B3LYP-D4/C-PCM with no outer waters predicts that aqueous [Zr(C2H4NO2)(C2H5NO2)(OH)(H2O)3]²⁺ (pentagonal bipyramidal, singlet, ligand bound by 1 amine N and 2 carboxyl O, protonated at amine N; ligand, in any protonation state: glycinate) has a length of the shortest bond between Zr and a carboxyl O of the ligand of 2.120 Å, a longest bond distance between Zr and a carboxyl O of the ligand of 2.171 Å, a r(Zr–N_amine) of 2.350 Å, a r(Zr-OH) of 1.930 Å, a shortest Zr–O(water) distance of 2.258 Å and a maximum Zr–O(water) bond length of 2.322 Å.